Task: estimate the HSE result for In4GaAlP6 (space group Cm, No. 8) (uniaxial strain ∥ [100]: -3%).
Answer: calculated energy gap 1.9 eV